With HSE12s, we obtain for SrAg2Se2 [P-3m1] (with the lattice vectors of SrAg2S2) a calculated smallest direct gap of 1.780 eV.
With HSE06+D3(BJ), we obtain for ZrSn2S2Se4 [P3m1] a calculated smallest direct gap of 1.556 eV, a hole mass (harmonic mean over directions) of 0.613 m_e, a shear modulus (Hill average) of 26.75 GPa, a Young's modulus (Hill average) of 66.23 GPa, an elastic constant C11 of 131.2 GPa and an elastic constant C12 of 32.12 GPa.
With evGW0@PBEsol, we obtain for zinc-blende ZnSe (under uniaxial strain of -1.5% in the [001] direction) a calculated smallest direct gap of 2.490 eV. Measurements on unstrained ZnSe (F-43m) find a band gap of 2.8 eV (0 K).
Calculations on BaSeI [Immm] (with the lattice vectors of BaTeI) with r2SCAN0 yield a calculated smallest direct gap of 3.977 eV.
Calculations on AlSiP [P3m1] (under uniaxial strain of -3% in the [0001] direction) with evGW0@PBEsol yield a calculated smallest direct gap of 2.317 eV.
With r2SCAN, we obtain for SrSiF6 [Fm-3m] a calculated smallest direct gap of 7.974 eV.
With HSE06, we obtain for Ti2PtNiGe2 [R3m] (-1% uniaxial strain along [0001]) a calculated smallest direct gap of 1.695 eV.
Calculations on magnesium metasilicate (MgSiO3) [R3c] (at p = 6 GPa) with M06 yield a calculated smallest direct gap of 8.963 eV. Experimentally, MgSiO3 (enstatite, Pbca) at ambient pressure has a band gap of 8.8 eV (300 K, normal-incidence specular reflectance).
With HSE06, we obtain for CdZn3Te4 [R3m] a calculated smallest direct gap of 1.933 eV.
Calculations on Sc2AlN3 [P-3m1] (+2.4% biaxial strain in the (0001) plane, other dimensions held) with sX-LDA yield a calculated smallest direct gap of 2.858 eV.
With HSE06, we obtain for KGa2F7 [Cmmm] a calculated smallest direct gap of 6.550 eV.
With r2SCAN, we obtain for Al4PAs3 [P-4m2] a calculated smallest direct gap of 1.788 eV.
Calculations on BaBr3 [P-1] with LDA yield a calculated smallest direct gap of 2.153 eV.
With HISS, we obtain for chalcopyrite-type zinc tin antimonide ((110) plane strained biaxially by +1.5%, remaining dimensions unchanged) a calculated smallest direct gap of 0.649 eV, an energy relative to the unstrained cell of 5.348 meV/atom and a mean in-plane stress, positive in tension of 1.788 GPa. In the lab, unstrained ZnSnSb2 (chalcopyrite, I-42d) shows a band gap of 0.4 eV (298 K).
With HSE06, we obtain for InAl2AsP2 [P3m1] a calculated smallest direct gap of 2.485 eV, a hole mass (harmonic mean over directions) of 0.274 m_e, a shear modulus (Hill average) of 42.42 GPa, a Young's modulus (Hill average) of 107.7 GPa, an elastic constant C11 of 142.0 GPa and an elastic constant C12 of 49.62 GPa.
Calculations on AgIn2BiI6 [R3] with HISS yield a calculated smallest direct gap of 2.407 eV, an elastic constant C11 of 23.79 GPa, an elastic constant C12 of 18.88 GPa, an elastic constant C13 of 13.20 GPa, an elastic constant C33 of 19.54 GPa and an elastic constant C44 of 3.22 GPa.